DFT results

formula	space group	case	observed	theory	result
Li2TiCl6	P-31m	-	-	r2SCAN+rVV10	total magnetic moment per atom 0.00 Bohr magnetons per atom
Cd6As	P4/mmm	-	-	r2SCAN+rVV10	enthalpy of formation 0.02 eV per atom
palladium monohydride	P6_3/mmc, hexagonal	-	PdH (Fm-3m): cohesive energy 3.29 eV per atom	r2SCAN+rVV10	mass density 10.49 g cm⁻³; energy relative to competing phases 58 meV atom⁻¹; cohesive energy per atom 3.45 eV per atom; DOS at the Fermi level 0.25 per eV per atom
magnesium imide	P4/nmm, tetragonal	temperature: 300, carriers: electrons, doping: 19	-	r2SCAN's bands with HSE06's correction to the gap (without spin-orbit coupling)	computed band gap of the band structure used 3.27 eV